First-principles data

r2SCAN+SOC predicts that selenium-site iodine (ISe) (site 1 of 4) in 4H(a)-tantalum(IV) selenide (1 in 24) (remark: doubtful: it includes the strain energy of another functional's geometry) has a ΔE_sub of 0.4 eV.

DFT-LDA predicts that neutral antisite palladium on the silver sublattice (PdAg) in ScPd2Ag (space group P4/mmm) (32-atom cell, from the pure elements) (remark: doubtful: it includes the strain energy of another functional's geometry) has a formation enthalpy of -1.1 eV.

HSE06 hybrid DFT predicts that a (100) thin film of Zr4N5 (about 11 Å thick, with C for the outermost N) has a work function Φ of 2.9 eV.

r2SCAN+SOC predicts that TaWMo4Al2(11-20) (space group R-3m) (11.1 Å film) (remark: doubtful: it includes the strain energy of another functional's geometry) has a surface energy per unit area of 2.4 J/m².